DFT results

[r2SCAN+rVV10] tetragonal intermetallic LuCoIn₄Sn [P4/mmm]: elongation of the equilibrium shape = 1, flatness of the equilibrium shape = 1.16, mean surface energy of the equilibrium shape = 0.876 J/m², formation energy of a 5 nm particle = -0.072 eV per atom
[r2SCAN+rVV10] tetragonal titanium germanide Ti₂Ge [I4/mcm]: formation energy = -0.63 eV per atom
[the study of adsorption in HSE06 (starting from r2SCAN's structures)] rhombohedral titanium niobium oxide TiNb₃O₆ (10-11) [R-3]: adsorption energy of CO by HSE06 = -0.51 eV, adsorption energy of H2O by HSE06 = -1.08 eV, adsorption energy of CO less that of H2O by HSE06 = 0.57 eV
[r2SCAN+rVV10] BaS3 [P-421m]: density = 3.95 g/cm³, energy above competing phases = -53 meV/atom, cohesive energy = 4.19 eV/atom; vs measured: density 3.94 g/cm³ (single crystal, X-ray density, X-ray diffraction)
[HSE06] rhombohedral strontium magnesium iridium oxide Sr₃MgIrO₆ [R-3c]: computed least direct gap = 1.48 eV
[HSE06] monoclinic dysprosium bismuth oxide Dy₃BiO₃ [C2/m] (remark: 4f levels left out): computed band gap = 0.67 eV
[r2SCAN+rVV10] orthorhombic cesium copper tin telluride Cs₂Cu₂SnTe₄ [Ibam]: formation energy = -0.59 eV per atom
[r²SCAN] Hg15Cd16MnO16Se16 [P1]: shear modulus = 14 GPa, Young's modulus = 39 GPa
[r²SCAN] CaCu5-type LaCu₅: volume = 15.6 Å³ per atom
[HSE06, as a correction to r2SCAN+rVV10] orthorhombic CdGa₄Sb₄Se (010) [Imm2]: ionisation energy by HSE06 = 4.77 eV, electron affinity by HSE06 at the most stable face = 3.77 eV
[HSE06] rhombohedral HfNF [R-3m]: formation energy = -2.64 eV per atom
[r²SCAN] trigonal intermetallic Dy₂Cd₇ [P-3m1]: bulk modulus = 64 GPa
[r²SCAN] Heusler Ni₂ZrIn (110) [Fm-3m]: adsorption energy of whole NH3 in r2SCAN = -1.24 eV
[r²SCAN] La3Rh7Pd2 [R-3m]: magnetic moment = 0.00 μB per atom
[PBEsol] hafnium indium carbide MAX phase (10-11): surface energy = 2.17 J/m²
[r2SCAN+rVV10] cubic yttrium indium telluride Y₄InTe₃ [Pm-3m]: formation energy = -1.35 eV per atom
[r²SCAN] rhombohedral tantalum molybdenum carbide Ta₂Mo₂C₃ [R-3m], rich: C: surface energy of the lowest termination of the easiest face at the C-rich limit = 1.85 J/m², work function of the lowest termination of the easiest face at the C-rich limit = 3.87 eV
[r2SCAN+rVV10, without spin-orbit coupling, averaged at 300 K, over all directions] monoclinic copper magnesium indium telluride CuMgInTe₃ [Cm]: mean hole mass = 0.56 mₑ
[r2SCAN+rVV10] YAl3C3 [P63/mmc]: surface energy of the lowest termination of the easiest face = 1.93 J/m², work function of the lowest termination of the easiest face = 2.63 eV
[r²SCAN] trigonal strontium magnesium tantalate (01-12) [P-3m1]: ionization energy = 5.85 eV
[r2SCAN+rVV10] triclinic intermetallic Y₃Fe₂Ru₄ (010) [P-1]: surface energy = 2.21 J/m²
[r²SCAN] monoclinic titanium gallium oxide Ti₆Ga₂O [C2/m], no spin: density = 5.57 g/cm³, cohesive energy = 5.04 eV/atom, states at Fermi level = 0.706 per eV per atom
[r²SCAN] hexagonal intermetallic Y₂Pt₇Al₁₂ [P-6]: magnetic moment = 0.00 μB per atom
[HSE06] MgCd4Te5 [I-4m2]: computed least direct gap = 1.85 eV, computed band gap with spin-orbit coupling = 1.56 eV
[r²SCAN] Bi12NiIn3O28 [P1], (010) surface (remark: may be polar): surface energy = 0.61 J/m²
[r²SCAN] cubic magnesium orthogermanate [Fd-3m]: depth of the self-trapped hole's level = 1.87 eV, hole self-trapping energy = 0.64 eV
[r²SCAN] C3P4 [P-43m], no spin: density = 3.60 g/cm³, cohesive energy = 4.71 eV/atom, states at Fermi level = 0.086 per eV per atom
[r²SCAN] Ba2Sc2O5 [Ima2]: hole self-trapping energy = 0.401 eV, depth of the self-trapped hole's level = 1.27 eV
[r²SCAN] tetragonal intermetallic Fe₃Zn₂ [I4/mmm]: formation energy = 0.04 eV per atom
[r²SCAN] cubic platinum selenide Pt₅Se₈ (100) [F-43m]: surface energy = 0.52 J/m²
[r²SCAN] ZrFe6Sn6 [P6/mmm]: formation energy = -0.04 eV per atom
[HSE06 with spin-orbit coupling where it matters, at 300 K] cubic thallium yttrium oxide TlY₃O₆ [Ia-3], carriers: electrons: density-of-states mass of the electrons in HSE06 = 0.36 mₑ